DFT results

| crystal | symmetry | case | method | remark | surface energy γ [J m⁻²] |
|---|---|---|---|---|---|
| (011)-oriented Ta2NbRh3 surface | Pmma, no. 51 | - | r2SCAN | - | 2.49 |
| (110)-oriented FeCo2Al4 surface | I4/mmm, no. 139 | - | r2SCAN | - | 2.06 |
| HfVAs | I4/mmm | (001) surface | r2SCAN | - | 1.76 |
| (0001)-oriented ilmenite-type magnesium metagermanate surface | R-3, no. 148 | - | r2SCAN | - | 1.14 |
| (10-11)-oriented AgRhS2 surface | R3m, no. 160 | - | r2SCAN | - | 0.75 |
| (101)-oriented Zr2Ti3Si4 surface | P21/c, no. 14 | - | r2SCAN | - | 2.29 |
| (112)-oriented SrCu9Si2 surface | I41/amd, no. 141 | - | r2SCAN | - | 1.44 |
| (103)-oriented NaAu4In2 surface | I4/mmm, no. 139 | - | r2SCAN | perhaps lowered by a distortion | 0.54 |
| tungsten hemiboride (W2B) | I4/mcm, no. 140 | (001) surface plane | r2SCAN | - | 3.18 |
| (21-31)-oriented Er3CuGa2Al3 surface | P-62m, no. 189 | - | r2SCAN | - | 1.48 |
| (001)-oriented ScMo surface | P4/nmm, no. 129 | - | PBEsol | - | 0.85 |
| (201)-oriented orthorhombic BiSbSe3 surface | Pnma, no. 62 | - | r2SCAN+rVV10 | - | 0.30 |
| LuAM (Lu4Al2O9) | P21/c, no. 14 | (20-1) surface plane | r2SCAN | - | 1.39 |
| orthorhombic CaTiO3 | Pnma | (121) surface | r2SCAN+U+rVV10 | - | 1.43 |
| CoNi | Pmma | (111) surface | r2SCAN | - | 2.52 |
| BaAlBO4 | C2 | (010) surface | r2SCAN | - | 0.78 |
| Sc3Bi2Se | P63/mmc | (10-13) surface | r2SCAN+rVV10 | - | 1.01 |
| (100)-oriented BiPd2O4 surface | P-1, no. 2 | - | r2SCAN | - | 0.88 |
| RbGdPdO3 | C2/m | (001) surface | r2SCAN+rVV10 | - | 0.55 |
| (11-20)-oriented CdInAsS surface | R3m, no. 160 | - | r2SCAN+rVV10 | - | 0.60 |
| (110)-oriented Lu8Y7MoO18(O2)7 surface | Cm, no. 8 | - | r2SCAN | may be polar | 0.96 |
| Ce2Cu2Zn | C2/m | (110) surface | r2SCAN | - | 0.95 |
| (-411)-oriented MgCd7Al8Sb8Te8 surface | P1, no. 1 | - | r2SCAN | - | 0.44 |
| (001)-oriented Co2ZnSi surface | P4/mmm, no. 123 | - | r2SCAN | - | 2.09 |